We ran r2SCAN+rVV10 with HSE06 band edges on interstitial Be (Be_i) in BeCd3Te4 (I-42m) (under the most favorable growth conditions for the defect) (remark: further charges may be stable) and found that its defect formation energy with EF halfway between the VBM and CBM is 2.13 eV.

We ran r2SCAN+rVV10 on C9H6CoN6O2(40-1) (C2/m) (N (out of C2H4N) termination above 3 N (out of C2N3), 2 C (out of C2N3), H2N, N, 2 O, C, C2H4 (out of C2H4N) and 2 C) and found that its magnetization integrated within the sphere around each topmost Co atom is 2.45 μB.

When La2Fe2I (P63/mmc) is calculated with r2SCAN+rVV10, the computed VBM–CBM gap is 0.00 eV.

When the Si–Si complex (Si_Y–Si_Y) in C-type Y2O3 is calculated with PBE0 (remark: the host may rearrange around Si_Y–Si_Y(0)), the (2+/0) thermodynamic transition level above the valence band edge is 4.85 eV.

When PtCo2(11-2) (C2/m) (PtCo2 termination above PtCo2) is calculated with r²SCAN, the direction-averaged surface stress (tensile positive) is 2.6 N/m.

We ran r2SCAN+U on Dy2CoS2O14Te2(001) (P-1) (Dy termination above O, from the bulk band edges) (remark: 4f levels left out) and found that its E_vac − E_VBM is 7.00 eV.

We ran r2SCAN+U+rVV10 on Cr2Cs3Br9(10-11) (P63/mmc) (Br termination above Cs) and found that its position of filled surface states above the valence band edge is 0.27 eV, its energy of the lowest unoccupied surface state below the CBM is 0.15 eV and its direction-averaged surface stress (tensile positive) is 0.0 N/m.

When C13H13AgN4O3S(-111) (P-1) (half a plane of H termination above CH) is calculated with r2SCAN+rVV10, the direction-averaged surface stress (tensile positive) is 0.0 N/m.

When a S-on-O substitution (S_O) in monoclinic Ga2O3 is calculated with r²SCAN (remark: S_O(+4) may not be converged; the host may rearrange around S_O(+4)), the (4+/2+) thermodynamic transition level above the valence band edge is 0.25 eV.

We ran r²SCAN on K3NS2O6·H2O(001) (P-1) (H termination above KO, from the bulk band edges) and found that its electron affinity χ is 0.61 eV.

We ran r2SCAN with HSE06 band edges on a F-on-O substitution (F_O) in NH4ScAs2O7 (P21/c) (4e (0.15, 0.6, 0.02), μi from equilibrium with the host's decomposition phases) (remark: The perfect crystal gains by a distortion that a defect or a carrier set off in another calculation, so it is probably unstable at 0 K, and these numbers are for the undistorted form) and found that its formation energy E_f of the defect with charge +1 for a Fermi level at the top of the valence band is -1.86 eV, its formation energy E_f of the defect with charge 0 for a Fermi level at the top of the valence band is 1.57 eV and its formation energy E_f of the defect with charge -1 for a Fermi level at the top of the valence band is 4.18 eV.

We ran r2SCAN with HSE06 band edges on a N vacancy (V_N) in rock-salt YN (Fm-3m) (under the most favorable growth conditions for the defect) (remark: further charges may be stable; Its formation energy is below zero at every Fermi level, so either the crystal takes up this defect in bulk, or a competing phase that would limit it isn't listed) and found that its defect formation energy with EF halfway between the VBM and CBM is -1.73 eV.

When CoMnP(210) (Pnma) (P termination above Mn) is calculated with r²SCAN, the outward relaxation of surface P atoms relative to the slab center is 0.07 Å.

When a Nb-on-Ti substitution (Nb_Ti) in tetragonal TiMg2O4 is calculated with HSE, the (1+/0) thermodynamic transition level above the valence band edge is 4.25 eV and the (1+/0) thermodynamic transition level below the conduction band edge is 0.98 eV.

When PbSe(001) (Cmcm) (half a plane of PbSe termination above PbSe) is calculated with r2SCAN+rVV10, the E_surf is 0.50 J/m².

When Ti on Al's site in Ba3Al2F12 (Pnnm) is calculated with r2SCAN with HSE06 band edges, the E_ZPL (electron capture, initial charge +1) is 4.72 eV, the reorganization energy for electron capture by the q = +1 defect is 1.59 eV, the average phonon energy for electron capture in charge state +1 is 69 meV, the Huang–Rhys factor S (lower bound, electron capture, q = +1) is 23.0, the classical NMP barrier (e⁻ capture, initial charge state +1) is 1.53 eV and the peak emission energy Eem for electron capture at charge +1 (if radiative) is 3.13 eV.